When the band of the umbrella of CH3 bonded to N (mixed with the antisymmetric deformation of CH3 bonded to Si; 2 modes per cell) at the reacting site after the step SiMe3(NMe2) → SiMe3* + NMe2* on bare Cu(100) (1.0 nm² cell) is calculated with r2SCAN+rVV10 (remark: such values missed their lab check in r2SCAN+rVV10; the product may have lower forms), the harmonic wavenumber (intensity-weighted mean) is 1418 cm-1 and the harmonic wavenumber with D in place of H is 1072 cm-1. We ran GGA-PBEsol on the band of the umbrella of CH3 bonded to C (mixed with the C-C stretch of CH2 bonded to C and Ru; scissor of CH2 bonded to C and Ru; the lower in wavenumber of 2 such; one mode per cell) at the reacting site after the step Ru(dmbd)(CO)3 → Ru(dmbd)(CO)2* + CO* (dmbd = 2,3-dimethylbutadiene) on bare Mo(110) (1.1 nm² cell) (remark: such values missed their lab check in r2SCAN+rVV10; the product may have lower forms) and found that its harmonic wavenumber is 1304 cm-1. When the band of the Hf-O stretch of OH bonded to Hf (mixed with the bend of OH bonded to Hf; the 3rd highest in wavenumber of 3 such; 2 modes per cell) at the reacting site before the step Hf-O-H* + SiCl4 → Hf-O-SiCl3* + HCl (earlier: HfCl4 binds at O-H and loses Cl as HCl, then H2O replaces the grafted group's Cl with OH, releasing HCl (three times)) on SiO2(101) (α-cristobalite, 4.9 single silanols/nm²) (1.6 nm² cell) is calculated with r2SCAN+rVV10 (remark: such values missed their lab check in r2SCAN+rVV10), the harmonic wavenumber (intensity-weighted mean) is 546 cm-1 and the harmonic wavenumber with D in place of H is 496 cm-1. When the band of the antisymmetric deformation of SiH3 bonded to Si (2 modes per cell) at the reacting site after the step SiH3CH3(g) → SiH3* + CH3* (at two bonded surface atoms (bare Si and bare Si)) on (110)-oriented silicon with hydrogen surface termination outside the reaction site (1.3 nm² cell) is calculated with r2SCAN+rVV10 (remark: the product may have lower forms), the harmonic wavenumber (intensity-weighted mean) is 939 cm-1 and the harmonic wavenumber with D in place of H is 673 cm-1. When the band of the scissor of NH2 bonded to Al and Hf (one mode per cell) at the reacting site before the step N-H* + N-Hf(NH2)3* → (N)2Hf(NH2)2* + NH3 (earlier: HfCl4 binds at N-H and loses Cl as HCl, then NH3 replaces the grafted group's Cl with NH2, releasing HCl (three times)) on AlN(10-10), with one NH2 on each top Al and one H on each top N (0.9 nm² cell) is calculated with GGA-PBEsol (remark: another conformer than in r2SCAN+rVV10), the harmonic wavenumber is 1519 cm-1. When an interstitial beryllium atom adjacent to substitutional cadmium on the gallium site in wurtzite GaN (charge +1, C1 but nearly Cs symmetry, local vibrational mode: the 3rd highest of 7, in a phonon gap) is calculated with PBEsol at r2SCAN's lattice (remark: its lab check passed, but had no case like this), the harmonic wavenumber is 497 cm-1. We ran r2SCAN+rVV10 on the band of the symmetric Si-N stretch of NH bonded to two Si (mixed with the rock of CH3 bonded to Si; symmetric Si-C stretch of CH3 bonded to Si; one mode per cell) at the reacting site after the step N-H* + SiMe3Cl → N-SiMe2Cl* + CH4 on β-Si3N4(0001) surface terminated with 6.0 NH2 and 6.0 NH per nm² (1.5 nm² cell) (remark: such values missed their lab check in r2SCAN+rVV10; the product may have lower forms; less sure, as it couples to atoms that were held) and found that its harmonic wavenumber is 721 cm-1. We ran rev-vdW-DF2 on the band of the rock of CH3 bonded to C (mixed with the wag of CH2 bonded to C and Zn; the 2nd highest in wavenumber of 4 such; one mode per cell) at the reacting site after the step ZnEt2 → ZnEt* + Et* on bare Rh(111) (1.0 nm² cell) (remark: such values missed their lab check in r2SCAN+rVV10; the product may have lower forms) and found that its harmonic wavenumber is 1106 cm-1. When N on O's site next to a vacancy of O in HfSiO4 (space group I41/amd) (charge +2, Cs symmetry, local vibrational mode: the only one, mainly a stretch of Si-N, in a phonon gap) is calculated with r²SCAN (remark: its lab check passed, but had no case like this), the harmonic wavenumber is 815 cm-1, the harmonic wavenumber (¹⁵N in place of ¹⁴N at the defect's N) is 797 cm-1 and the harmonic wavenumber (³⁰Si in place of ²⁸Si at a Si 1.76 Å from the defect's N) is 809 cm-1. We ran RPBE at r2SCAN's lattice on C on O's site next to Y on Zr's site in HfZrO4 (space group Pc) (polar orthorhombic phase, Hf and Zr in alternate (001) planes, charge +1, at a 3-fold site of O, C1 symmetry, local vibrational mode: the only one) (remark: its lab check passed, but had no case like this) and found that its harmonic wavenumber is 900 cm-1. We ran GGA-PBEsol on C on Ge's site next to Ga on Ge's site in diamond-cubic Ge (space group Fd-3m) (at the measured lattice, charge -1, C3v symmetry, local vibrational mode: the 2nd highest of 2) and found that its harmonic wavenumber (64-site cell, one k-point) is 524 cm-1. We ran RPBE at r2SCAN's lattice on an interstitial hydrogen atom adjacent to substitutional titanium on the hafnium site in monoclinic HfO2 (charge 0, C1 symmetry, local vibrational mode: the 3rd highest of 3, a bend or wag of H across its bond to O) (remark: may lie within the host's longitudinal optical band) and found that its harmonic wavenumber is 853 cm-1. We ran r2SCAN+rVV10 on a gain peak (mostly the C-H stretch of CH3 bonded to C) in the infrared difference spectrum (after less before, reacting groups only, field normal to the surface, 20 cm-1 line width) of the step ZnEt2 → ZnEt* + Et* on Ru(0001) surface with a (2×2) overlayer of O in hcp hollows at 0.25 ML coverage (1.0 nm² cell) (remark: such values missed their lab check in r2SCAN+rVV10; the product may have lower forms) and found that its harmonic wavenumber is 2638 cm-1. We ran r²SCAN on substitutional magnesium on the aluminum site adjacent to substitutional carbon on the aluminum site in α-Al2O3 (charge -1, C1 symmetry, local vibrational mode: the highest of 2, mainly a stretch of O-C) (remark: its lab check passed, but had no case like this) and found that its harmonic wavenumber is 1130 cm-1, its harmonic wavenumber (¹³C in place of ¹²C at the defect's C) is 1099 cm-1 and its harmonic wavenumber (¹⁸O in place of ¹⁶O at an O 1.37 Å from the defect's C) is 1118 cm-1. When the band of the skeletal bend at Mo bonded to Cl, two O and S (one mode per cell) at the reacting site after the step S-H* + MoO2Cl2 → S-MoO2Cl* + HCl on ZnS(110) (B3 structure) with a partially dissociated H2S layer (1:1 with surface Zn, one-third present as SH + H) (1.2 nm² cell) is calculated with rev-vdW-DF2 (remark: the product may have lower forms), the harmonic wavenumber is 317 cm-1. When the band of the symmetric Zr-O stretch of OH bonded to In and Zr (one mode per cell) at the reacting site after the step O-ZrCl3* + H2O → O-ZrCl2(OH)* + HCl (earlier: ZrCl4 binds at O-H and loses Cl as HCl) on amorphous InGaZnO4 slab bearing 6.9 OH per square nanometer of surface (1.2 nm² cell) is calculated with r2SCAN+rVV10 (remark: such values missed their lab check in r2SCAN+rVV10; one small patch, and a learned potential made the glass; other bonds also changed, which the equation doesn't show; the product may have lower forms; less sure, as it couples to atoms that were held), the harmonic wavenumber is 548 cm-1 and the harmonic wavenumber with D in place of H is 529 cm-1.